Simulation summary

Crystal, Space group, Method, Result
V3In, "Pm-3n, no. 223", BEEF-vdW, lowest zone-centre optic mode frequency (negative when imaginary) 62.49 cm-1
La2AlPtGe2, "Pc, no. 7", r2SCAN, D_calc 7.610 g/cm^3; mean nearest-neighbour distance 2.730 angstrom; length of lattice vector a 6.136 angstrom; lattice parameter b 6.128 angstrom; cell parameter along the c axis 8.072 angstrom; conventional unit-cell parameter β 111.9 deg